Calculated properties

NaSrP (space group Pnma) was studied in r²SCAN, where its relative energy of the half-Heusler form equals 9 meV per atom.